ordered Mg₀.₈Zn₀.₂Te (R3m, rhombohedral) by DFT-PBEsol (remark: without LO-TO splitting) => highest Γ-point phonon frequency 284 cm^-1
Ta₂TiWCo₈ (P4̄m2, tetragonal), at 2 GPa by EAM (force field) => mean atomic volume 13 Å³/atom
Ta4Ga3Al (Pmm2), +1.5% uniaxial strain along [001] by v2-sregTM => density of states N(E) averaged over approximately E_F ± 0.2 eV 0.240 states/eV per atom
YMnC (P4₂/mmc, tetragonal) by DFT-r2SCAN (remark: not the ground state) => C13 51.67 GPa, C33 178.0 GPa, C44 60.00 GPa, largest on-site spin moment 2.920 μ_B, ν (Hill average) 0.235, longitudinal sound speed in the polycrystalline material 6.276 km/s
ordered CaMgSi₀.₇₅Ge₀.₂₅ (I4mm, tetragonal), +1% biaxial strain in the (001) plane by DFT-HSE06 => (001) out-of-plane strain -0.660 %
YAlPAs (Cm) by DFT-HSE06 => calculated E_gap 0.7 eV
CsH₃Cd₂S₂O₁₀ (C2/m, monoclinic), on the lattice of CsH3Cu2S2O10 by HLE17 => calculated E_gap 4.6 eV
CuGe2SSe2 (P3m1) by SOGGA11 => density of states N(E) averaged over approximately E_F ± 0.4 eV 0.327 states/eV per atom